* Ba$_{2}$LaBiO$_{6}$ (No. 12), antisite bismuth on the lanthanum sublattice (BiLa), under the most favorable growth conditions for the defect: r²SCAN with HSE06 band edges (remark: further charges may be stable) formation energy for E$_{F}$ in the middle of the band gap -0.07 eV
* Nb9O21(PO4) (I-4), Ti on Nb's site, site 8g at 0.11 0.22 -0.01, in the growth that favours it most: r²SCAN with HSE06 band edges (remark: By its imaginary polar vibration the perfect crystal would distort at 0 K, and these numbers are for the undistorted form) formation energy for E$_{F}$ in the middle of the band gap 0.89 eV